Relaxed structures from a DFT study of interstitial O near the interface of orthorhombic Hf0.5Zr0.5O2(100) on amorphous SiO2

They can include metastable forms and reference structures, such as a clean host or a free molecule. Learned potentials proposed many of the starting structures, and made any amorphous part.

A periodic cell (Hf25O175Si37Zr25), relaxed in r2SCAN:
262
Lattice="11.3069 0 0 0.0483 11.343 0 0 0 25.8547" pbc="T T T"
O 9.68 8.004 0.014
O 11.187 10.27 0.037
O 6.731 1.064 0.156
O 2.862 6.002 0.174
O 4.937 7.645 0.221
O 7.252 8.834 0.23
O 9.305 1.887 0.283
O 0.329 6.781 0.328
O 4.864 4.105 0.404
O 2.444 10.916 0.4
Zr 9.107 4.132 0.937
Hf 1.079 4.968 0.929
Zr 2.419 1.842 0.961
Hf 3.555 9.292 1.064
Zr 11.292 8.61 1.199
Zr 4.643 5.834 1.292
Zr 6.831 10.685 1.268
Hf 10.461 0.614 1.436
Hf 5.912 2.775 1.363
Hf 8.225 7.405 1.395
O 8.798 10.738 1.733
O 4.252 1.591 1.776
O 10.911 3.688 1.815
O 6.595 6.191 1.848
O 1.86 8.443 1.886
O 7.694 3.323 2.427
O 2.026 3.422 2.434
O 5.317 10.089 2.404
O 0.939 1.094 2.461
O 8.898 5.615 2.574
O 9.908 7.93 2.564
O 6.487 1.024 2.742
O 3.226 5.591 2.68
O 4.163 7.921 2.657
O 11.037 10.241 2.691
O 0.706 6.122 2.935
O 5.294 4.023 3.006
O 7.479 8.686 2.952
O 3.013 10.726 3.041
O 9.788 1.62 3.109
Zr 4.601 0.513 3.623
Zr 0.263 2.86 3.616
Zr 7.064 5.119 3.65
Zr 2.425 7.331 3.624
Zr 9.27 9.702 3.726
Hf 7.951 1.82 4.019
Hf 3.432 4.083 4.027
Hf 10.31 6.305 4.013
Hf 5.649 8.596 3.962
Hf 1.258 10.89 3.988
O 3.492 1.99 4.455
O 10.33 4.242 4.509
O 5.825 6.536 4.463
O 1.242 8.798 4.499
O 8.091 11.106 4.523
O 0.509 1.292 5.035
O 5.067 10.344 5.037
O 7.298 3.563 5.063
O 2.754 5.82 5.135
O 9.574 8.098 5.059
O 1.68 3.563 5.234
O 8.474 5.835 5.218
O 6.183 1.302 5.335
O 3.945 8.089 5.262
O 10.715 10.391 5.277
O 4.688 4.257 5.719
O 0.185 6.524 5.719
O 6.968 8.816 5.67
O 2.472 11.086 5.725
O 9.167 2.02 5.761
Zr 2.311 1.809 6.293
Zr 9.112 4.09 6.303
Zr 4.579 6.354 6.288
Zr 0.079 8.638 6.277
Zr 6.858 10.897 6.294
Hf 10.37 0.642 6.617
Hf 8.129 7.433 6.593
Hf 3.656 9.687 6.619
Hf 5.865 2.885 6.669
Hf 1.37 5.142 6.665
O 6.438 6.234 7.106
O 1.934 8.56 7.129
O 4.144 1.742 7.188
O 10.955 3.977 7.165
O 8.686 10.839 7.173
O 0.831 1.138 7.61
O 9.897 7.963 7.649
O 7.631 3.441 7.728
O 3.155 5.663 7.706
O 5.411 10.242 7.669
O 8.79 5.698 7.847
O 11.043 10.227 7.835
O 1.999 3.401 7.945
O 4.287 7.988 7.866
O 6.536 1.168 7.986
O 0.758 6.273 8.349
O 7.519 8.57 8.327
O 9.77 1.76 8.43
O 5.245 3.96 8.428
O 3.068 10.822 8.382
Zr 6.951 5.233 8.921
Zr 2.512 7.445 8.889
Zr 9.222 9.752 8.896
Zr 4.752 0.652 8.976
Zr 0.181 2.898 8.963
Hf 10.216 6.441 9.189
Hf 1.222 10.843 9.154
Hf 5.708 8.72 9.296
Hf 7.937 1.943 9.361
Hf 3.429 4.056 9.356
O 5.7 6.622 9.685
O 1.212 8.783 9.653
O 10.315 4.373 9.829
O 3.528 1.982 9.99
O 8.281 11.29 9.971
O 0.627 1.228 10.129
O 9.615 8.175 10.245
O 2.731 5.84 10.269
O 5.151 10.474 10.275
O 7.307 3.721 10.427
O 8.418 5.999 10.409
O 10.717 10.399 10.377
O 3.898 8.219 10.545
O 6.19 1.474 10.641
O 1.604 3.561 10.64
O 7.032 8.967 10.944
O 11.318 6.567 11.029
O 4.667 4.312 11.06
O 2.264 10.856 11.128
O 9.171 2.223 11.156
Zr 2.185 1.574 11.529
Zr 9.051 4.301 11.509
Zr 4.465 6.42 11.459
Zr 0.153 8.689 11.464
Hf 10.017 0.435 11.686
Zr 6.761 10.98 11.692
Hf 8.255 7.585 11.847
Hf 1.239 5.284 11.866
Hf 5.917 3.067 12.127
O 6.402 6.404 12.162
O 1.855 8.25 12.292
Hf 3.384 9.534 12.296
O 10.871 4.01 12.541
O 0.279 1.501 12.64
O 8.486 11.126 12.604
O 3.019 5.822 12.847
O 9.906 8.214 12.903
O 3.495 1.009 12.966
O 8.794 5.838 13.005
O 10.997 10.358 12.967
O 5.191 10.407 13.103
O 6.109 1.29 13.154
O 7.463 3.838 13.248
O 4.631 7.773 13.184
O 1.903 3.297 13.281
Si 0.29 2.893 13.441
O 7.306 8.324 13.536
O 4.544 3.44 13.593
Si 6.123 7.273 13.576
Si 4.813 0.523 13.793
O 0.807 5.878 13.79
Si 10.358 9.306 14.042
Si 7.828 5.186 14.161
O 2.731 9.892 14.159
Si 2.289 6.138 14.335
Si 3.171 3.525 14.398
O 6.503 6.059 14.627
O 0.339 8.742 14.828
O 11.068 2.702 14.908
O 2.893 4.899 15.193
O 2.572 7.462 15.189
Si 1.915 8.946 15.164
O 9.241 9.626 15.168
O 4.773 0.688 15.418
O 2.856 2.355 15.48
O 8.714 5.01 15.496
O 0.403 0.308 16.02
Si 11.073 1.77 16.228
Si 4.104 1.845 16.37
O 5.039 3.182 16.531
O 9.571 7.369 16.453
O 9.514 1.567 16.611
Si 9.429 5.787 16.738
Si 9.269 8.954 16.665
O 1.856 9.556 16.684
O 10.81 5.003 17.069
Si 0.622 10.483 17.154
O 7.488 3.104 17.275
O 0.535 2.616 17.371
O 10.524 9.69 17.409
O 7.849 9.149 17.473
Si 6.034 3.616 17.733
Si 8.666 2.181 17.841
O 3.684 1.4 17.876
Si 11.06 3.808 18.148
O 6.098 5.189 18.138
O 8.633 5.607 18.116
O 0.995 11.247 18.547
O 7.996 0.972 18.665
O 9.695 3.101 18.706
Si 7.098 8.925 18.927
O 5.566 2.777 19.034
Si 7.337 5.829 19.015
O 5.467 9.065 19.166
Si 4.274 1.856 19.335
O 0.628 4.319 19.376
O 7.302 7.392 19.352
O 1.381 6.872 19.672
O 10.014 0 19.94
O 7.749 10.01 19.934
Si 8.418 0.102 19.957
Si 0.282 10.981 19.961
O 4.76 0.548 20.124
O 0.463 9.318 20.064
O 3.035 8.845 20.326
O 3.297 2.642 20.381
O 7.463 5.038 20.412
Si 1.153 5.431 20.388
O 10.503 8.554 20.428
Si 1.573 8.188 20.577
Si 4.654 8.82 20.569
O 2.596 5.052 20.968
O 0.952 0.355 21.182
O 5.066 4.359 21.194
O 8.037 0.936 21.264
O 5.073 7.449 21.331
Si 3.566 3.877 21.436
Si 4.706 0.167 21.701
Si 6.567 4.622 21.687
O 0.162 5.591 21.657
O 5.049 9.935 21.68
O 1.24 7.943 22.134
O 3.269 0.439 22.331
O 7.197 3.272 22.29
Si 7.253 1.674 22.433
O 5.773 1.036 22.545
Si 1.702 0.631 22.578
O 6.474 5.804 22.794
Si 0.462 6.671 22.831
Si 5.413 7.03 22.868
O 3.397 3.628 23.034
O 1.389 2.116 23.14
O 4.065 6.651 23.66
O 10.412 6.84 23.686
O 6.119 8.233 23.72
O 1.27 10.9 23.696
O 8.103 1.406 23.788
O 1.585 6.192 23.884
Si 2.503 2.83 24.13
Si 2.806 6.933 24.673
O 3.291 1.704 24.962
O 2.648 8.466 25.167
Si 5.863 8.675 25.237
Si 7.926 1.906 25.288
Si 10.188 6.465 25.264
Si 1.147 11.095 25.279
O 1.868 3.578 25.476
O 10.677 4.806 25.501
O 7.431 3.408 25.642
O 5.196 10.101 25.631
O 0.592 1.224 25.785
O 8.638 5.913 25.803

A periodic cell (Hf25O175Si37Zr25, charge +1, net moment 1 μB), relaxed in r2SCAN:
262
Lattice="11.3069 0 0 0.0483 11.343 0 0 0 25.8547" pbc="T T T"
O 9.685 7.988 0.015
O 11.192 10.25 0.033
O 6.736 1.055 0.151
O 2.873 5.994 0.163
O 4.939 7.633 0.213
O 7.257 8.831 0.234
O 9.31 1.883 0.286
O 0.351 6.781 0.307
O 4.867 4.103 0.397
O 2.449 10.914 0.398
Zr 2.413 1.836 0.97
Zr 9.109 4.122 0.955
Hf 1.09 4.977 0.971
Hf 3.563 9.302 1.09
Zr 11.297 8.596 1.208
Zr 4.645 5.826 1.303
Zr 6.835 10.684 1.278
Hf 10.46 0.605 1.443
Hf 5.907 2.772 1.363
Hf 8.221 7.398 1.402
O 8.8 10.734 1.735
O 4.248 1.584 1.769
O 10.916 3.683 1.825
O 6.595 6.189 1.854
O 1.869 8.432 1.879
O 7.687 3.314 2.431
O 2.024 3.405 2.443
O 5.314 10.076 2.404
O 0.94 1.083 2.459
O 8.895 5.606 2.58
O 9.905 7.922 2.565
O 6.481 1.016 2.741
O 3.194 5.577 2.66
O 4.168 7.902 2.66
O 11.038 10.232 2.689
O 0.694 6.122 2.924
O 5.284 4.031 2.995
O 7.479 8.683 2.953
O 3.013 10.707 3.028
O 9.787 1.613 3.109
Zr 4.599 0.503 3.628
Zr 0.259 2.849 3.627
Zr 2.428 7.324 3.631
Zr 7.063 5.112 3.656
Zr 9.272 9.694 3.731
Hf 7.947 1.811 4.025
Hf 3.429 4.075 4.026
Hf 10.305 6.299 4.021
Hf 5.652 8.586 3.969
Hf 1.259 10.879 3.989
O 3.494 1.983 4.451
O 10.331 4.237 4.512
O 5.824 6.527 4.465
O 1.241 8.789 4.494
O 8.09 11.098 4.523
O 0.509 1.279 5.035
O 5.067 10.335 5.036
O 7.295 3.554 5.064
O 2.755 5.81 5.127
O 9.572 8.09 5.061
O 1.68 3.552 5.236
O 8.473 5.827 5.22
O 6.181 1.294 5.335
O 3.943 8.08 5.262
O 10.717 10.381 5.276
O 4.687 4.248 5.715
O 0.189 6.518 5.715
O 6.967 8.808 5.672
O 2.479 11.078 5.717
O 9.168 2.012 5.759
Zr 2.312 1.799 6.296
Zr 9.11 4.081 6.307
Zr 4.579 6.344 6.291
Zr 0.08 8.629 6.279
Zr 6.857 10.889 6.297
Hf 10.369 0.633 6.618
Hf 8.127 7.425 6.597
Hf 3.656 9.678 6.621
Hf 5.862 2.877 6.67
Hf 1.368 5.132 6.666
O 6.437 6.227 7.107
O 1.934 8.553 7.127
O 4.143 1.734 7.189
O 10.954 3.971 7.167
O 8.685 10.832 7.173
O 0.831 1.129 7.61
O 9.897 7.955 7.649
O 7.629 3.433 7.729
O 3.152 5.654 7.702
O 5.411 10.233 7.672
O 8.788 5.69 7.849
O 11.043 10.218 7.833
O 1.997 3.393 7.947
O 4.287 7.98 7.868
O 6.534 1.159 7.987
O 0.757 6.267 8.347
O 7.518 8.562 8.331
O 9.768 1.754 8.429
O 5.242 3.954 8.428
O 3.068 10.816 8.379
Zr 6.948 5.226 8.922
Zr 2.511 7.435 8.887
Zr 9.223 9.744 8.895
Zr 4.751 0.642 8.978
Zr 0.18 2.89 8.963
Hf 10.214 6.433 9.188
Hf 1.221 10.837 9.151
Hf 5.707 8.711 9.299
Hf 7.935 1.936 9.36
Hf 3.428 4.046 9.356
O 5.698 6.615 9.688
O 1.217 8.777 9.652
O 10.315 4.368 9.831
O 3.529 1.974 9.993
O 8.286 11.284 9.976
O 0.625 1.22 10.13
O 9.614 8.167 10.247
O 2.731 5.831 10.269
O 5.148 10.465 10.282
O 7.303 3.713 10.426
O 8.416 5.993 10.41
O 10.719 10.39 10.371
O 6.19 1.464 10.644
O 1.601 3.552 10.642
O 3.895 8.21 10.55
O 7.031 8.96 10.949
O 11.322 6.564 11.026
O 4.665 4.304 11.063
O 2.267 10.85 11.125
O 9.17 2.219 11.153
Zr 2.184 1.565 11.527
Zr 9.048 4.295 11.505
Zr 4.467 6.411 11.46
Zr 0.158 8.682 11.454
Hf 10.013 0.431 11.673
Zr 6.763 10.973 11.696
Hf 8.257 7.58 11.847
Hf 1.237 5.276 11.86
Hf 5.913 3.055 12.122
O 6.404 6.402 12.165
O 1.852 8.254 12.307
Hf 3.389 9.529 12.287
O 10.866 4.007 12.541
O 0.273 1.495 12.641
O 8.493 11.116 12.606
O 3.015 5.814 12.846
O 9.911 8.211 12.907
O 3.491 1.003 12.972
O 8.794 5.833 13.006
O 11.012 10.358 12.956
O 5.19 10.399 13.108
O 6.109 1.282 13.159
O 7.457 3.831 13.245
O 4.629 7.767 13.188
O 1.9 3.291 13.28
Si 0.287 2.888 13.433
O 7.31 8.318 13.546
O 4.542 3.429 13.597
Si 6.122 7.272 13.577
Si 4.811 0.516 13.794
O 0.801 5.873 13.788
Si 10.365 9.315 14.024
Si 7.817 5.181 14.148
O 2.739 9.891 14.166
Si 2.284 6.129 14.329
Si 3.166 3.519 14.393
O 6.499 6.054 14.63
O 0.33 8.763 14.849
O 11.072 2.7 14.908
O 2.886 4.892 15.194
O 2.563 7.45 15.191
Si 1.92 8.937 15.15
O 9.25 9.658 15.156
O 4.771 0.686 15.424
O 2.846 2.353 15.485
O 8.704 4.999 15.49
O 0.382 0.299 16.035
Si 11.066 1.773 16.221
Si 4.101 1.846 16.365
O 9.553 7.375 16.436
O 5.035 3.186 16.524
O 9.508 1.577 16.615
Si 9.252 8.96 16.626
Si 9.418 5.789 16.712
O 1.856 9.536 16.688
O 10.807 5.014 17.053
Si 0.609 10.449 17.124
O 7.485 3.136 17.275
O 0.529 2.606 17.379
O 7.834 9.172 17.439
O 10.51 9.662 17.433
Si 6.023 3.641 17.716
Si 8.662 2.213 17.831
O 3.685 1.417 17.883
Si 11.06 3.821 18.126
O 6.092 5.219 18.112
O 8.642 5.631 18.109
O 1.007 11.179 18.549
O 7.992 1.004 18.664
O 9.698 3.12 18.705
Si 7.089 8.949 18.888
O 5.561 2.819 19.032
Si 7.331 5.849 18.988
O 5.467 9.11 19.167
Si 4.278 1.889 19.333
O 0.642 4.35 19.345
O 7.303 7.42 19.322
O 1.374 6.912 19.7
O 7.789 10.008 19.901
O 10 0.017 19.966
Si 8.387 0.135 19.952
Si 0.277 11.101 19.951
O 4.775 0.586 20.131
O 10.513 8.655 20.2
O 0.382 9.312 20.155
O 3.296 2.666 20.388
O 7.457 5.074 20.391
Si 1.169 5.425 20.383
O 3.053 8.912 20.391
Si 1.674 8.16 20.649
Si 4.708 8.874 20.596
O 2.623 5.088 20.948
O 0.984 0.343 21.191
O 5.078 4.367 21.218
O 8.007 0.926 21.274
O 5.086 7.49 21.336
Si 3.575 3.896 21.449
O 0.17 5.587 21.643
Si 4.726 0.22 21.712
Si 6.586 4.648 21.68
O 5.11 9.991 21.69
O 1.118 7.967 22.131
O 3.277 0.435 22.328
O 7.249 3.306 22.265
Si 7.261 1.713 22.447
Si 1.723 0.645 22.613
O 5.762 1.118 22.557
O 6.503 5.836 22.778
Si 0.456 6.623 22.864
Si 5.433 7.051 22.878
O 3.37 3.658 23.037
O 1.386 2.132 23.134
O 4.076 6.661 23.64
O 10.403 6.798 23.69
O 6.129 8.255 23.724
O 1.27 10.899 23.695
O 8.113 1.424 23.787
O 1.628 6.195 23.852
Si 2.495 2.848 24.147
Si 2.833 6.941 24.683
O 3.278 1.701 24.947
O 2.659 8.473 25.153
Si 7.931 1.905 25.299
Si 10.188 6.447 25.288
Si 5.865 8.677 25.251
Si 1.148 11.084 25.289
O 1.864 3.582 25.491
O 10.685 4.803 25.523
O 7.432 3.405 25.646
O 5.196 10.101 25.641
O 0.589 1.213 25.781
O 8.636 5.9 25.812

A periodic cell (Hf25O175Si37Zr25, charge -1, net moment 1 μB), relaxed in r2SCAN:
262
Lattice="11.3069 0 0 0.0483 11.343 0 0 0 25.8547" pbc="T T T"
O 9.695 8.009 0.014
O 11.179 10.292 0.052
O 6.722 1.095 0.164
O 2.89 6.026 0.153
O 4.951 7.671 0.243
O 9.297 1.895 0.279
O 0.355 6.798 0.323
O 7.272 8.858 0.284
O 4.872 4.129 0.417
O 2.441 10.931 0.371
Zr 9.12 4.141 0.946
Hf 1.105 4.987 0.939
Zr 2.424 1.856 0.964
Hf 3.558 9.31 1.054
Zr 11.3 8.622 1.201
Zr 4.647 5.858 1.302
Zr 6.831 10.72 1.274
Hf 10.459 0.628 1.443
Hf 5.912 2.795 1.372
Hf 8.241 7.408 1.407
O 8.794 10.755 1.749
O 4.255 1.605 1.792
O 10.925 3.696 1.821
O 6.606 6.199 1.854
O 1.868 8.46 1.886
O 7.695 3.334 2.438
O 2.031 3.423 2.448
O 5.328 10.096 2.41
O 0.935 1.099 2.471
O 8.907 5.619 2.584
O 9.921 7.937 2.568
O 3.208 5.596 2.668
O 4.165 7.928 2.663
O 11.034 10.25 2.698
O 6.487 1.038 2.752
O 0.706 6.136 2.942
O 5.292 4.039 3.018
O 7.494 8.666 2.987
O 3.012 10.738 3.036
O 9.786 1.636 3.115
Zr 4.6 0.52 3.633
Zr 0.266 2.865 3.624
Zr 2.428 7.342 3.63
Zr 7.067 5.127 3.658
Zr 9.269 9.705 3.736
Hf 7.95 1.827 4.03
Hf 3.431 4.091 4.031
Hf 10.314 6.31 4.024
Hf 5.654 8.599 3.97
Hf 1.258 10.895 3.993
O 3.493 1.998 4.463
O 10.332 4.248 4.516
O 5.818 6.537 4.469
O 1.241 8.802 4.505
O 8.091 11.11 4.529
O 0.507 1.294 5.042
O 5.066 10.345 5.039
O 7.296 3.567 5.07
O 2.755 5.824 5.135
O 9.575 8.1 5.068
O 1.679 3.567 5.24
O 8.473 5.838 5.223
O 6.181 1.304 5.342
O 3.942 8.091 5.269
O 10.717 10.392 5.287
O 4.682 4.258 5.729
O 0.187 6.527 5.73
O 6.963 8.816 5.682
O 2.474 11.088 5.726
O 9.167 2.021 5.768
Zr 2.305 1.811 6.303
Zr 9.109 4.091 6.314
Zr 4.574 6.355 6.301
Zr 0.074 8.64 6.291
Zr 6.854 10.898 6.304
Hf 10.366 0.64 6.631
Hf 8.126 7.432 6.604
Hf 3.651 9.686 6.628
Hf 5.859 2.885 6.678
Hf 1.368 5.141 6.676
O 6.434 6.231 7.111
O 1.926 8.562 7.142
O 4.139 1.734 7.19
O 10.955 3.971 7.168
O 8.683 10.832 7.177
O 0.829 1.133 7.615
O 7.628 3.436 7.731
O 3.148 5.663 7.713
O 9.896 7.958 7.657
O 5.405 10.238 7.667
O 8.786 5.695 7.85
O 1.998 3.397 7.948
O 4.277 7.985 7.873
O 11.033 10.225 7.852
O 6.53 1.165 7.99
O 7.515 8.562 8.332
O 9.766 1.751 8.435
O 5.237 3.951 8.434
O 0.753 6.264 8.361
O 3.059 10.814 8.392
Zr 6.948 5.222 8.932
Zr 2.501 7.445 8.91
Zr 9.213 9.746 8.915
Zr 4.749 0.646 8.982
Zr 0.181 2.89 8.973
Hf 10.21 6.434 9.204
Hf 1.215 10.822 9.177
Hf 5.703 8.706 9.304
Hf 7.937 1.925 9.375
Hf 3.423 4.049 9.371
O 5.691 6.607 9.688
O 1.188 8.768 9.671
O 10.297 4.358 9.818
O 3.523 1.972 9.997
O 8.255 11.27 9.963
O 0.629 1.219 10.133
O 2.725 5.834 10.28
O 9.604 8.168 10.257
O 5.151 10.464 10.259
O 7.302 3.701 10.422
O 8.407 5.985 10.41
O 10.704 10.396 10.404
O 1.599 3.558 10.636
O 3.894 8.207 10.553
O 6.18 1.457 10.653
O 7.022 8.949 10.944
O 11.292 6.548 11.044
O 4.659 4.296 11.069
O 2.243 10.832 11.146
O 9.171 2.201 11.162
Zr 2.178 1.561 11.537
Zr 9.042 4.283 11.51
Zr 4.458 6.407 11.476
Zr 0.116 8.679 11.51
Hf 10.015 0.413 11.735
Zr 6.739 10.954 11.701
Hf 1.239 5.288 11.881
Hf 8.242 7.566 11.867
Hf 5.9 3.035 12.142
O 6.387 6.387 12.169
O 1.835 8.196 12.28
Hf 3.345 9.497 12.327
O 10.88 4.001 12.509
O 8.455 11.131 12.607
O 0.28 1.49 12.656
O 3.021 5.809 12.87
O 9.88 8.186 12.923
O 3.475 0.979 12.966
O 8.778 5.806 13.002
O 10.947 10.319 13.007
O 5.164 10.367 13.082
O 6.072 1.255 13.175
O 7.451 3.807 13.23
O 4.618 7.749 13.202
O 1.914 3.286 13.268
Si 0.296 2.899 13.431
O 7.285 8.312 13.53
O 4.54 3.42 13.601
Si 6.112 7.252 13.594
Si 4.781 0.468 13.8
O 0.811 5.846 13.806
Si 10.306 9.261 14.119
Si 7.817 5.146 14.163
O 2.698 9.847 14.174
Si 3.169 3.497 14.411
Si 2.288 6.12 14.365
O 6.499 6.028 14.626
O 0.332 8.673 14.813
O 11.072 2.761 14.894
O 2.894 4.87 15.209
O 2.558 7.441 15.228
Si 1.877 8.925 15.211
O 9.218 9.591 15.226
O 4.682 0.561 15.419
O 2.841 2.316 15.469
O 8.705 4.914 15.476
O 0.494 0.38 15.966
Si 11.15 1.827 16.216
O 9.39 7.349 16.327
Si 4.044 1.727 16.378
O 5.071 2.982 16.522
O 9.609 1.584 16.62
Si 9.361 5.79 16.704
O 1.798 9.584 16.703
Si 9.132 8.941 16.829
O 10.787 5.092 17.066
Si 0.572 10.563 17.138
O 7.551 9.41 17.215
O 0.606 2.734 17.315
O 7.518 2.951 17.325
O 10.473 9.81 17.346
Si 6.04 3.389 17.75
O 3.58 1.334 17.885
Si 8.78 2.141 17.882
Si 11.103 3.89 18.117
O 6.002 4.953 18.12
O 8.537 5.52 18.05
O 0.818 0.073 18.496
O 9.057 8.295 18.594
O 8.232 0.909 18.735
O 9.776 3.135 18.703
Si 7.242 8.903 18.78
Si 7.199 5.765 18.884
O 6.881 7.305 18.91
O 5.565 2.538 19.044
O 0.693 4.413 19.328
O 5.609 9.241 19.256
Si 4.184 1.756 19.353
O 1.439 6.949 19.708
O 7.871 9.934 19.93
Si 8.535 0.011 20.035
O 0.717 9.413 20.028
Si 0.398 10.974 19.979
O 4.528 0.437 20.184
O 10.16 11.221 20.24
O 3.281 2.655 20.381
O 7.424 5.176 20.375
Si 1.219 5.493 20.372
O 3.224 8.787 20.49
Si 1.693 8.29 20.588
Si 4.853 8.881 20.625
O 2.651 5.086 20.968
O 1.124 0.46 21.122
O 5.108 4.312 21.178
O 8.018 0.848 21.3
Si 3.594 3.883 21.425
O 5.317 7.493 21.36
Si 6.604 4.641 21.65
O 0.207 5.609 21.64
Si 4.695 0.165 21.774
O 5.18 9.97 21.814
O 1.142 8.005 22.104
O 7.32 3.297 22.176
Si 7.262 1.706 22.389
O 3.306 0.388 22.527
O 5.736 1.186 22.479
Si 1.73 0.652 22.586
O 6.497 5.738 22.843
Si 0.491 6.69 22.816
Si 5.515 7.032 22.891
O 3.423 3.658 23.034
O 1.427 2.136 23.172
O 4.118 6.72 23.643
O 10.44 6.827 23.686
O 1.187 10.938 23.681
O 8.062 1.448 23.783
O 6.245 8.187 23.79
O 1.636 6.235 23.853
Si 2.543 2.86 24.139
Si 2.852 6.964 24.653
O 3.338 1.757 25
O 2.675 8.49 25.166
Si 7.915 1.935 25.283
Si 10.21 6.47 25.266
Si 5.902 8.684 25.266
Si 1.127 11.12 25.268
O 1.886 3.603 25.486
O 10.698 4.817 25.518
O 5.224 10.115 25.628
O 7.434 3.437 25.658
O 0.591 1.247 25.798
O 8.657 5.92 25.813
